Simulation summary

amorphous Si3N4 bearing 4.3 NH2 groups and 4.3 NH groups per square nanometer, N atom (bonded to H and 2 C, and to Si of the surface; donating an H bond to N) of intact adsorbed HNMe2, coverage 0.86 per nm² by PBEsol ΔSCF on r2SCAN+rVV10 geometries (remark: its lab check passed, but had no case like this; one small patch, and a learned potential made the glass; the surface is metastable, as it has a lower form) → EB(N 1s) (adsorbate-free surface E_vac = 0, calibrated to one experimental line) 404.14 eV, nitrogen 1s core-electron binding energy shift (ΔCEBE) from the same level in the substrate 2.97 eV
a-SiO2 functionalized with OH at 4.1 groups/nm², N atom (in a molecule with no bond to the surface; bonded to N and C; accepting an H bond from O) of intact adsorbed benzotriazole, coverage 0.69 per nm² by HSE06 ΔSCF on r2SCAN+rVV10 geometries (remark: its lab check passed, but had no case like this; one small patch, and a learned potential made the glass; the surface is metastable, as it has a lower form) → EB(N 1s) (adsorbate-free surface E_vac = 0, calibrated to one experimental line) 405.59 eV